When CaLaSe<sub>2</sub> (calcium lanthanum selenide) (P4/mmm) is calculated with r²SCAN, the calculated band gap is 0.0 eV.

When C8O4Te2 (Pnnm) is calculated with PBEsol+D3(BJ), the calculated band gap is 0.7 eV.

When W3B4 (Immm) is calculated with HISS+SOC, the calculated band gap is 0.0 eV.

We ran HSE on Cs<sub>4</sub>Au<sub>2</sub>AsP (Amm2) (-2.4% uniaxial strain along [100], other dimensions held) and found that its calculated band gap is 1.4 eV.